RaCaCu₂O₄ [No. 123], temperature: 300, grain: 50, mass of: Ca, mass: 87.6 by Boltzmann equation in r²SCAN+U, with Ca's mass set to 87.6 (remark: without scattering by spins) -> b-axis lattice thermal conductivity κl at room temperature from Boltzmann transport theory in r2SCAN+U, with one element assigned a different mass 5.51 W/m·K, κL along c at room temperature (r2SCAN+U BTE, modified mass for one element) 2.55 W/m·K, directionally averaged κL (300 K, 50 nm grains, r²SCAN+U phonon BTE, one element's mass modified) 3.08 W/m·K
PtVO₄ [No. 109], temperature: 300, mass of: Pt, mass: 51.0 by Boltzmann equation in r²SCAN+U, with Pt's mass set to 51 (remark: without scattering by spins) -> b-axis lattice thermal conductivity κl at room temperature from Boltzmann transport theory in r2SCAN+U, with one element assigned a different mass 20.83 W/m·K, κL along c at room temperature (r2SCAN+U BTE, modified mass for one element) 32.97 W/m·K
Cu₁₁Ta₆O₂₆ [No. 2], temperature: 300, mass of: Ta, mass: 50.9 by Boltzmann equation in r²SCAN+U, with Ta's mass set to 50.9 (remark: without scattering by spins) -> b-axis lattice thermal conductivity κl at room temperature from Boltzmann transport theory in r2SCAN+U, with one element assigned a different mass 2.58 W/m·K, κL along c at room temperature (r2SCAN+U BTE, modified mass for one element) 3.57 W/m·K
NiMnSb2O6 [C2/c], temperature: 300, mass of: Sb, mass: 209.0 by Boltzmann equation in r²SCAN+U, with Sb's mass set to 209 (remark: without scattering by spins) -> b-axis lattice thermal conductivity κl at room temperature from Boltzmann transport theory in r2SCAN+U, with one element assigned a different mass 3.83 W/m·K, κL along c at room temperature (r2SCAN+U BTE, modified mass for one element) 5.33 W/m·K